Simulation summary

At the r²SCAN level, a Zn atom (bonded to 4 O; 3.52 Å from the defect) at interstitial H (charge -1; as H on metal; nearest metals Zn at 1.6 Å, Zn at 1.8 Å, Ga at 3.0 Å, Zn at 3.4 Å and Zn at 3.4 Å) in a-InGaZnO<sub>4</sub> model prepared by cooling at 3 K/ps (remark: not checked against measurements; a learned potential made the glass; usually not the lowest form at this charge; includes a lasting rearrangement of the glass; without the cell's charged background, about 0.2 eV higher per unit of positive charge; with the core hole its sign may differ) shows an initial-state Zn 1s core-level binding energy shift relative to the Zn average in the defect-free film of 0.24 eV and an initial-state Zn 1s core-level binding energy shift relative to the same atom in the defect-free structure of 0.08 eV.
According to PBEsol, wurtzite GaN with Nd on 25% of the cation sites (stress-free, one quasi-random Ga36Nd12N48 cell) (remark: not checked against measurements) has a v<sub>L</sub> along c at constant D of 6.24 km/s.
According to r²SCAN+rVV10//rev-vdW-DF2, an adlayer of OH on Si-terminated MnP-type RhSi(011) (axes b < a < c) (1.58 nm² cell) (remark: not checked against measurements; the surface itself rearranges; at best metastable in rev-vdW-DF2) has an adlayer formation energy per adsorbate at 13.9/nm², with gaseous H<sub>2</sub>O and H<sub>2</sub> as reference states of -0.72 eV.
At the CCSD(T)//ωB97X-D3(BJ) level, gas-phase negative ion formation via e⁻ + GeH<sub>2</sub>(SiH<sub>3</sub>) → GeH(SiH<sub>3</sub>)⁻ + H (remark: not checked against measurements) shows an E<sub>th</sub> (thermochemical, 0 K) of 0.99 eV.
According to r²SCAN+rVV10, the reaction O-H* + Hf(MeCp)2Me2 → O-Hf(MeCp)2Me* + CH4 (Hf(MeCp)2Me2 = dimethylbis(methylcyclopentadienyl)hafnium) at a full inhibitor layer of aniline (bound by aniline + OH* → C6H6N* + H2O; 4.2 per nm²), less one molecule per cell, on amorphous HfO<sub>2</sub> surface with an OH density of 6.7 nm⁻² (supercell area of 1.19 nm²) (remark: not checked against measurements; a surface atom is drawn up, over an unknown barrier; an unconfirmed saddle; one patch of a glass that a learned potential made) has an energy of the transition state with respect to the separated reactants of 1.36 eV, a barrier height measured from the adsorbed state of 2.19 eV and a TS energy on the inhibited surface relative to that on the uninhibited surface, each at its best site of 1.87 eV.
At the HSE06 + Boltzmann transport with a constant relaxation time level, ZrNiGa in P-62m (r2SCAN-relaxed structure) (remark: the same calculation in r2SCAN missed its lab check on Hall coefficients for a constant mean free path; so anisotropic that a polycrystal's value can lie far from the mean; numerically unsure, as it hardly conducts in one direction) shows an ordinary R<sub>H</sub> at 295 K (H ∥ a, low-field limit, negative if electron-like) of -1.36 ×10⁻¹⁰ m³/C, a weak-field ordinary Hall constant at 295 K for a c-axis field (positive if hole-like) of 27.3 ×10⁻¹⁰ m³/C and an ordinary R<sub>H</sub> at 295 K (low-field limit, directional average, negative if electron-like) of 8.18 ×10⁻¹⁰ m³/C.
According to HSE06, the Si interstitial (Si<sub>i</sub>) in α-Al<sub>2</sub>O<sub>3</sub> in R-3c (lowest-energy structure on the migration pathway) (remark: not checked against measurements) has a lowest eigenvalue of the elastic dipole tensor in charge state 0 (positive for lattice expansion) of 39.5 eV, a second-largest principal component of the elastic dipole tensor for charge state 0 (positive if the defect expands the lattice) of 39.5 eV and a P<sub>1</sub> in the 0 charge state (elastic dipole principal values ordered P<sub>1</sub> ≥ P<sub>2</sub> ≥ P<sub>3</sub>, positive for dilatation of the crystal) of 54.4 eV.
According to harmonic transition-state theory on optB88-vdW//rev-vdW-DF2, the reaction cyclo[C(CHCH3)CHCHCHCHCH]* → cyclo[C(CHCH2)CHCHCHCHCH]* + H* on Ru(10-11) (remark: the same calculation in rev-vdW-DF2 missed its lab check on barriers) has a log10(k<sub>1</sub>/s⁻¹), forward step, T = 200 °C of 8.9, a log10(k<sub>1</sub>/s⁻¹), forward step, T = 300 °C of 9.6, a log10(k<sub>1</sub>/s⁻¹), forward step, T = 400 °C of 10.1 and a log10 of the site-normalized backward rate constant in s⁻¹ at unit coverages, 300 °C of 5.4.
According to ωB97M-V//ωB97X-D3(BJ), gaseous MoMeCl⁺ (cation of: chloro(methyl)molybdenum) has a multiplicity of the electronic ground state of 4.
At the optB88-vdW//rev-vdW-DF2 level, splitting of chemisorbed CH<sub>3</sub>CH into adsorbed CH<sub>2</sub>CH and a hydrogen adatom on Si-terminated MoSi<sub>2</sub>(112) with the tetragonal structure (remark: the same calculation in rev-vdW-DF2 missed its lab check) shows a reaction barrier measured from the adsorbed reactant of 1.16 eV.
At the ωB97M-V//ωB97X-D3(BJ) level, gaseous SiH2(dmae) (name: (2-dimethylaminoethoxo)dihydridosilicon) (remark: not checked against measurements) shows an adiabatic ionization energy (AIE) of 4.32 eV.
At the HSE06 level, B on Si's site next to a vacancy of Si in zinc-blende SiGe in F-43m (an ordered alloy, charge -1, spin 1, about Cs symmetry, nucleus: Si with 4 Ge at 2.40 to 2.41 Å, 9.67 Å from the atom with the most spin, mean of 2 alike) (remark: the isotropic part lacks core polarization) shows a weakest principal silicon-29 hyperfine coupling of -4.20 MHz, a ²⁹Si principal hyperfine coupling constant (intermediate in magnitude) of -4.34 MHz and a largest-magnitude principal value of the ²⁹Si hyperfine tensor of -7.75 MHz.
According to PBEsol, wurtzite-structure AlN with 27.1% of its cation sites occupied by Sc (0 GPa, Al<sub>35</sub>Sc<sub>13</sub>N<sub>48</sub> quasirandom supercell, single configuration, one polar domain) has a piezoelectric stress constant e33 of 2.37 C m⁻², a piezoelectric stress constant e31 of -0.74 C m⁻², a piezoelectric stress constant e15 of -0.27 C m⁻² and an e31,f of -2.15 C m⁻².
According to ωB97M-V/SMD//B3LYP-D4 with 12 explicit outer waters, aqueous [MoF5(H2O)] (octahedral, doublet) has a summed IAO partial charge of the outer waters of 0.32 e.
According to LAK ΔSCF on r²SCAN geometries, an O atom (neighbours In at 2.10 Å (which has 4 O), In at 2.15 Å (6 O), In at 2.26 Å (6 O), In at 2.39 Å (4 O); 2.53 Å from the defect) at interstitial H (charge -1; as H on metal; nearest metals In at 1.8 Å, In at 2.7 Å, In at 2.7 Å, In at 3.1 Å and In at 3.1 Å) in amorphous In-Ga-Zn oxide (In:Ga:Zn = 10:1:1) (remark: not checked against measurements; a learned potential made the glass; usually not the lowest form at this charge; without the cell's charged background, about 0.2 eV higher per unit of positive charge) has an O 1s core-level shift (CLS) from the mean O binding energy in the pristine film of 0.39 eV.
According to non-spin-polarized r²SCAN+rVV10//rev-vdW-DF2 in VASP, the bond scission of adsorbed CHCO that gives CHC* and O* on tungsten (110) (remark: the same calculation in rev-vdW-DF2 missed its lab check; these minima needn't be the lowest) has a forward barrier height from the neighbouring reactant-side minimum to the transition state of 0.024 eV and an intrinsic reverse barrier from the local minimum adjoining the transition state on the product side of 2.915 eV.